Calculated properties

* O3 V1 Zn1 (Pnma), (100) surface plane, film thickness 7.7 Å: DFT-r2SCAN mean distance to the closest neighbouring atom 1.842 Å, slab thickness between the outermost nuclei 7.260 Å, minimum atomic pair distance r_min 1.711 Å
* Cr6 Ge6 Y1 (P6/mmm), (10-11) surface plane, film thickness 7.7 Å: DFT-r2SCAN (remark: doubtful) mean distance to the closest neighbouring atom 2.534 Å, slab thickness between the outermost nuclei 7.045 Å, minimum atomic pair distance r_min 2.485 Å
* Ni1 O5 Ti2 (Cmcm), (001) surface plane, film thickness 4.9 Å: DFT-HSE06 mean distance to the closest neighbouring atom 1.802 Å, slab thickness between the outermost nuclei 4.006 Å, minimum atomic pair distance r_min 1.659 Å
* Hf2 Ir1 (I4/mmm), (001) surface plane, film thickness 15.6 Å: DFT-r2SCAN mean distance to the closest neighbouring atom 2.780 Å, slab thickness between the outermost nuclei 13.74 Å, minimum atomic pair distance r_min 2.676 Å
* Ge1 Mo4 Si2 V1 (I4/mcm), (101) surface plane, film thickness 10.8 Å: DFT-r2SCAN mean distance to the closest neighbouring atom 2.526 Å, slab thickness between the outermost nuclei 9.524 Å, minimum atomic pair distance r_min 2.391 Å
* Sc6PAs5 (C2/m), (010) surface, 5.7 Å film: DFT-r2SCAN mean distance to the closest neighbouring atom 2.655 Å, slab thickness between the outermost nuclei 4.114 Å, minimum atomic pair distance r_min 2.573 Å
* Ag8 Al1 (I4/mmm), (100) surface plane, film thickness 12.8 Å: DFT-r2SCAN mean distance to the closest neighbouring atom 2.815 Å, slab thickness between the outermost nuclei 11.33 Å, minimum atomic pair distance r_min 2.779 Å
* SrCa2Ga (P4/mmm), (110) surface, 10.6 Å film: DFT-r2SCAN mean distance to the closest neighbouring atom 3.328 Å, slab thickness between the outermost nuclei 8.988 Å, minimum atomic pair distance r_min 3.086 Å
* RuPt2Al4 (R-3m), (10-11) surface, 10.8 Å film: DFT-r2SCAN mean distance to the closest neighbouring atom 2.495 Å, slab thickness between the outermost nuclei 9.634 Å, minimum atomic pair distance r_min 2.448 Å
* Ca1 Pt5 Y4, (101) slab, ≈10-Å-thick layer, film plane {510} in the underlying cubic frame, outermost Pt exchanged for Ni: DFT-PBEsol mean distance to the closest neighbouring atom 2.789 Å, thickness excluding van der Waals radii 9.010 Å, nearest-neighbor distance between a substituted site and the rest of the film 2.626 Å
* In1 Sc1 Zn1 (P-62m), (10-10) surface plane, film thickness 19.7 Å: DFT-r2SCAN mean distance to the closest neighbouring atom 2.807 Å, slab thickness between the outermost nuclei 18.00 Å, minimum atomic pair distance r_min 2.722 Å
* Ba1 Bi3 (Pm-3m), (311) surface plane, film thickness 4.6 Å: DFT-r2SCAN mean distance to the closest neighbouring atom 3.276 Å, slab thickness between the outermost nuclei 3.463 Å, minimum atomic pair distance r_min 3.091 Å
* ZrIrAs (P-62m), (10-10) surface, 5.7 Å film: DFT-PBEsol mean distance to the closest neighbouring atom 2.555 Å, slab thickness between the outermost nuclei 4.223 Å, minimum atomic pair distance r_min 2.472 Å
* RhAl8 (I4/mmm), (100) surface, 8.4 Å film: DFT-r2SCAN mean distance to the closest neighbouring atom 2.674 Å, slab thickness between the outermost nuclei 6.840 Å, minimum atomic pair distance r_min 2.627 Å
* MgHfSb (P4/nmm), (001) surface, 14.7 Å film: DFT-r2SCAN mean distance to the closest neighbouring atom 2.985 Å, slab thickness between the outermost nuclei 11.93 Å, minimum atomic pair distance r_min 2.889 Å
* InBiTe2 (R3m), (11-20) surface, 6.6 Å film: DFT-HSE06 mean distance to the closest neighbouring atom 2.947 Å, slab thickness between the outermost nuclei 4.579 Å, minimum atomic pair distance r_min 2.841 Å